{"compound": "CsLiTeCl6", "space_group": "P312", "method": "revPBE0", "calculated band gap E_g [eV]": 4.63}
{"compound": "tetragonal Zr₂PdCu₃In₂", "space_group": "P-4m2", "method": "r2SCAN", "calculated band gap E_g [eV]": 0.00}